Computed values

formula	case	method	remark	C_Q(⁷¹Ga) [MHz]
InGaZnO4 (amorphous, low density, 5.24 g/cm³)	Ga atom (bonded to 4 O; 3.80 Å from the defect) at interstitial H (charge -1; as H on metal; nearest metals Zn at 1.7 Å, Zn at 1.8 Å, In at 3.1 Å, In at 3.4 Å and Zn at 3.7 Å)	LAK on r²SCAN geometries	such values missed their lab check; a learned potential made the glass; the structure isn't a minimum in HSE06; usually not the lowest form at this charge; includes a lasting rearrangement of the glass	-12.6